Simulation summary

Compound & Symmetry & System & Functional & Result \\
\hline
SbAsSe3 & P21/c & light: 638, lifetime: 1, gap: HSE06, bands: semilocal & a photovoltaic cell's simulation (drift-diffusion, with HSE06's gap and AMSET on r²SCAN's bands) & monochromatic cell efficiency η at 638 nm 20.4 %; open-circuit voltage under 638 nm laser illumination 1.08 V; J_sc/P_in (638 nm laser) 264 mA/W; fill factor (FF) under a 638 nm laser 72 % \\
(31-2)-oriented monoclinic Cr2Rh5 surface & C2/c, #15 & - & r2SCAN meta-GGA & surface energy per unit area 2.3 J/m2 \\
rhombohedral LaGaTe2 & R-3m, #166 & - & HSE06 hybrid DFT & calculated direct band gap 1.80 eV \\
rhombohedral Mo2O3 & R-3c, #167 & - & r²SCAN+U & B_0 196 GPa \\
beta-Ca2SiO4 & - & - & diffusion Monte Carlo on cohesion (with LDA's fixed nodes) & E_coh (DMC) 6.11 eV per atom \\
orthorhombic Sc2TiO5 & Cmc21, #36 & - & r2SCAN meta-GGA & clamped-ion permittivity ε_∞ computed with the r2SCAN functional 4.40 \\
orthorhombic Li5ScCl8 & Cmmm, #65 & - & r2SCAN meta-GGA & formation enthalpy -2.2 eV per atom \\
tetragonal KCdAs & P4/nmm, #129 & - & r²SCAN+rVV10 & B_0 33 GPa \\